DFT results

CaLaLiSSe2 (space group Cmcm, #63) was studied in HSE, where its calculated band gap equals 2.37 eV.
SrPdAl (space group P-62m) was studied in r²SCAN, where its lowest optical phonon at the zone centre (negative if imaginary) equals 49.19 cm⁻¹.
Within GGA-PBEsol, Ni2Pd8Ga (space group C2/m, #12) is found to have a density of states within about 0.4 eV of the Fermi level of 1.249 states/eV per atom, a spin polarisation near the Fermi level of -33.60 % and a largest spin moment on one atom of 0.783 μB.
Within r2SCAN+D3(BJ), C18H16N2O4 (space group P-1, #2) (-2% isotropic strain within the (100) plane) (remark: doubtful) is found to have a mean electron mass of 3.13 electron masses.
Sc4Co2PdZn (space group R-3m, #166) (alternating spin-up and spin-down (0001) planes) was studied in vdW-DF2 (remark: doubtful: it includes the strain energy of another functional's geometry), where its energy relative to the ferromagnetic start equals 0.01 meV per Co atom.
Within MACE-MPA-0 (machine-learned potential), BaZnPb2 (space group I4/mmm) is found to have a bulk modulus of 28 GPa.
Within GGA-PBEsol, MgCdTe2 (space group P1) (Cm order with 58% unlike pairs) is found to have a calculated band gap of 1.43 eV.
Within optB88-vdW, PtBi2SnO6 (space group R3, #146) is found to have a density of states within about 0.2 eV of the Fermi level of 0.466 states/eV per atom.
Within GGA-PBEsol, RbInI4O12 (space group C2, #5) is found to have a calculated smallest direct gap of 3.112 eV.
MgAl2SiO6 (space group R-3) was studied in r2SCAN+rVV10, where its mean electron mass equals 0.40 electron masses.
PbCdSSe (space group R-3m, #166) was studied in r²SCAN, where its hole mass (harmonic mean over directions) equals 0.457 m_e.
Sb2Se5 (space group C2/m, #12) was studied in LDA, where its density of states within about 0.2 eV of the Fermi level equals 0.070 states/eV per atom.
Pt2BiSbAs2 (space group P2_1, #4) was studied in MS2, where its calculated band gap equals 0.00 eV.
Within GGA-PBEsol, Ta7Pd6 (space group R-3m, #166) is found to have a density of 15.03 g/cm³, a mean distance to the nearest neighbour of 2.651 Å, a lattice constant a of 5.142 Å, a lattice constant c of 27.58 Å and a mean distance from the Pd site to its 12 nearest neighbours of 2.787 Å.
Within SCAN0, C6H4BrNO (space group P2_1/c, #14) (at 4 gigapascals) is found to have a calculated smallest direct gap of 4.792 eV.
Ti5MoFe6 (space group Immm, #71) (uniaxially strained by +2.4% along [100]) was studied in EAM (force field), where its energy relative to the unstrained cell equals 4.294 meV/atom and its uniaxial stress, positive in tension equals 4.164 GPa.
Within MACE-MPA-0 (machine-learned potential), CeNiMg3Al (space group Cmcm, #63) is found to have a lowest optical phonon at the zone centre (negative if imaginary) of 61.00 cm⁻¹.
Within mBEEF, Hf4Fe3Zn (space group P4/mmm) (remark: doubtful: it includes the strain energy of another functional's geometry) is found to have an energy of formation of -0.30 eV per atom.
Within HSE, Ag2InSbSe4 (space group Aem2, #39) is found to have an energy relative to the I-4 order of -25.16 meV/atom.
Ti5Nb4Ir (space group P4/mmm) (on the lattice of Ti5Mo4Ir) was studied in PET-OMAD-S (machine-learned potential), where its bulk modulus equals 179 GPa.
Within GGA-PBEsol, Pt2Ni (space group Immm, #71) (alternating spin-up and spin-down (001) planes) is found to have a density of states within about 0.4 eV of the Fermi level of 1.701 states/eV per atom, a largest spin moment on one atom of 0.388 μB and an energy relative to the ferromagnetic start of 16.73 meV per Ni atom.
In experiments on MnAl6 (Cmcm), the band gap is 0 eV (metallic, no gap). orthorhombic MnAl6 was studied in LDA, where its calculated band gap equals 0.00 eV.
Within HSE, MoGe2 (space group Pnma, #62) is found to have a density of states within about 0.4 eV of the Fermi level of 0.087 states/eV per atom.
Within GGA-PBEsol, alpha-CdP2 (-1% isotropic strain within the (100) plane) is found to have a mean electron mass of 0.49 electron masses.